LDA gives CoPt (space group P4/nmm) a net magnetization of 1.00 μB per atom. Experimentally, CoPt (tetragonal, P4/mmm) has a saturation moment per atom of 1.18 μB.